gaseous Zr(NMe2)(OH)2, name: (dimethylamido)dihydroxozirconium by G0W0@ωB97X-D3(BJ)//ωB97X-D3(BJ) (remark: not checked against measurements) → binding energy of occupied level 19 (counted from the highest, with levels of like energy grouped) 36.4 eV, binding energy of occupied level 20 (counted from the highest, with levels of like energy grouped) 37.0 eV
gaseous SiCl2(NiPr2), name: dichloro(diisopropylamido)silicon by G0W0@ωB97X-D3(BJ)//ωB97X-D3(BJ) (remark: not checked against measurements) → binding energy of occupied level 19 (counted from the highest, with levels of like energy grouped) 15.8 eV, binding energy of occupied level 20 (counted from the highest, with levels of like energy grouped) 16.5 eV, binding energy of occupied level 21 (counted from the highest, with levels of like energy grouped) 17.2 eV, binding energy of occupied level 22 (counted from the highest, with levels of like energy grouped) 19.0 eV, binding energy of occupied level 23 (counted from the highest, with levels of like energy grouped) 20.3 eV, binding energy of occupied level 24 (counted from the highest, with levels of like energy grouped) 22.6 eV
gaseous Mo(NtBu)2Br2, name: dibromobis(tert-butylimido)molybdenum by G0W0@ωB97X-D3(BJ)//ωB97X-D3(BJ) (remark: not checked against measurements) → binding energy of occupied level 19 (counted from the highest, with levels of like energy grouped) 22.7 eV, binding energy of occupied level 20 (counted from the highest, with levels of like energy grouped) 23.2 eV, binding energy of occupied level 21 (counted from the highest, with levels of like energy grouped) 23.3 eV, binding energy of occupied level 22 (counted from the highest, with levels of like energy grouped) 27.1 eV
gaseous Co(CO)2(NO)(SMe2), name: dicarbonyl(dimethyl sulfide)(nitrosyl)cobalt by G0W0@ωB97X-D3(BJ)//ωB97X-D3(BJ) (remark: not checked against measurements; spin-contaminated) → binding energy of occupied level 19 (counted from the highest, with levels of like energy grouped) 15.2 eV, binding energy of occupied level 20 (counted from the highest, with levels of like energy grouped) 15.4 eV, binding energy of occupied level 21 (counted from the highest, with levels of like energy grouped) 15.4 eV, binding energy of occupied level 22 (counted from the highest, with levels of like energy grouped) 15.4 eV, binding energy of occupied level 23 (counted from the highest, with levels of like energy grouped) 15.7 eV, binding energy of occupied level 24 (counted from the highest, with levels of like energy grouped) 15.9 eV